Computed values

* InGaZnO₄ (amorphous, quench rate = 3 K/ps), Zn atom (bonded to 4 O at 1.93 to 2.13 Å) (the higher in coupling of 2 such), defect-free, melt-quenched sample 2: LAK on r2SCAN geometries (remark: such values missed their lab check; a learned potential made the glass) ⁶⁷Zn quadrupole coupling C_Q (eQV_zz/h) 24.7 MHz
* amorphous In-Ga-Zn oxide (In:Ga:Zn = 1:1:4), Zn atom (bonded to 4 O; 3.23 Å from the defect) at an O vacancy holding two H (charge 0; as two H on metals; the missing O was bonded to 2 Ga and 1 Zn; nearest metals Zn at 1.9 Å, Ga at 1.9 Å, Ga at 2.1 Å, Ga at 3.0 Å and Ga at 3.1 Å): HSE06 on r2SCAN geometries (remark: such values missed their lab check; a learned potential made the glass; includes a lasting rearrangement of the glass) ⁶⁷Zn quadrupole coupling C_Q (eQV_zz/h) 26.8 MHz
* a-InGaZnO (In:Ga:Zn = 1:3:6), Zn atom (bonded to 4 O; to 5 O without the defect; 2.51 Å from the defect) at an O vacancy holding one H (charge +1; as H on metal; the missing O was bonded to 2 Ga and 2 Zn; nearest metals Ga at 1.8 Å, Ga at 2.3 Å, Zn at 2.3 Å, Zn at 2.5 Å and Zn at 3.2 Å): r2SCAN (remark: such values missed their lab check; a learned potential made the glass) ⁶⁷Zn quadrupole coupling C_Q (eQV_zz/h) 30.1 MHz, quadrupole asymmetry parameter η 0.83
* amorphous gallium-zinc oxide (1:5 Ga:Zn), Zn atom (bonded to 4 O; 3.24 Å from the defect) at interstitial H (charge -1; as H on metal; nearest metals Zn at 1.6 Å, Zn at 1.7 Å, Zn at 2.2 Å, Zn at 2.8 Å and Zn at 3.2 Å): HSE06 on r2SCAN geometries (remark: such values missed their lab check; a learned potential made the glass; usually not the lowest form at this charge; includes a lasting rearrangement of the glass) ⁶⁷Zn quadrupole coupling C_Q (eQV_zz/h) -10.8 MHz